Simulation summary

[OFR2] MgAu4Sn [F-43m]: density of electronic states g(E) within roughly 0.2 eV on either side of the Fermi level = 0.324 states/eV per atom
[DFT-PBEsol] LiZnAs (lithium zinc arsenide) [P4/nmm]: reciprocal of the direction-averaged inverse hole effective mass = 0.252 mₑ, modulus of rigidity (Hill average) = 21.34 GPa, polycrystalline Young's modulus (Hill) = 55.74 GPa, elastic modulus C11 = 126.6 GPa, elastic modulus C12 = 4.03 GPa